Calculated properties

| Crystal | Symmetry | Case | Theory | Result |
|---|---|---|---|---|
| Hf2ScN | P63/mmc | +1.5% biaxial strain in the (10-10) plane | r2SCAN | average DOS within approximately ±0.2 eV of the Fermi level 0.872 states/eV per atom; strain energy Es 6.341 meV atom⁻¹; mean biaxial stress (tension positive) 3.870 GPa |
| Pr2CuN3 | Immm | - | HSE06 | average DOS within approximately ±0.2 eV of the Fermi level 0.223 states/eV per atom; spin polarization around the Fermi energy 61.01 %; largest atomic spin magnetic moment 1.758 Bohr magnetons |
| HfTa2Se4 | C2/m | cell parameters taken from TiTa2Se4 | BLYP | average DOS within approximately ±0.2 eV of the Fermi level 0.517 states/eV per atom |
| BaCoCu2 | R-3m | - | LDA | average DOS within approximately ±0.2 eV of the Fermi level 1.278 states/eV per atom; Fermi-surface average of vF 1.848 10⁵ m/s; spin polarization around the Fermi energy -58.36 %; largest atomic spin magnetic moment 1.159 Bohr magnetons |
| MgVRh4Ga2 | P4/mmm | - | PBEsol | average DOS within approximately ±0.2 eV of the Fermi level 0.803 states/eV per atom; spin polarization around the Fermi energy 50.49 %; largest atomic spin magnetic moment 0.552 Bohr magnetons; E_MAE (easy axis > 0) 0.036 meV atom⁻¹; Ku 0.421 MJ/m³; mL (most magnetic element) -0.008 Bohr magnetons |
| PbZn4Te5 | R-3m | under 4 GPa | BLYP | average DOS within approximately ±0.2 eV of the Fermi level 0.269 states/eV per atom |
| ZrAl3-type Pd3In | I4/mmm | (110) plane strained biaxially by -0.5% | PBEsol | average DOS within approximately ±0.2 eV of the Fermi level 0.506 states/eV per atom; strain energy Es 0.573 meV atom⁻¹; mean biaxial stress (tension positive) -1.153 GPa |
| ZrPt2SSe5 | P3m1 | cell parameters taken from VPt2SSe5 | rev-vdW-DF2+SOC | average DOS within approximately ±0.2 eV of the Fermi level 0.175 states/eV per atom |